Calculated properties

r2SCAN+U+rVV10 run on Cd5Cl16Mn3 (space group #8) finished: magnetization M = 0.21 μ_B/atom
r2SCAN+U run on TlBaPuCl6 (space group Cc) finished: magnetization M = 0.56 μ_B/atom
r2SCAN+rVV10 run on MgMnTe3Tl (space group #11) finished: magnetization M = 0.00 μ_B/atom
DFT (r2SCAN) run on AsCuKO4 (space group #82) finished: magnetization M = 0.14 μ_B/atom
DFT (r2SCAN) run on CuRbS3Sc (space group #63) finished: magnetization M = 0.00 μ_B/atom
r2SCAN+rVV10 run on KS3U (space group #221) finished: magnetization M = 0.00 μ_B/atom
DFT (r2SCAN) run on NaCl-type plutonium monophosphide finished: magnetization M = 2.50 μ_B/atom [experiment: saturation moment per atom = 0.385 μB (NaCl type, extrapolated to 0 K)]
r2SCAN+U+rVV10 run on CaCl4Cu (space group #14) finished: magnetization M = 0.17 μ_B/atom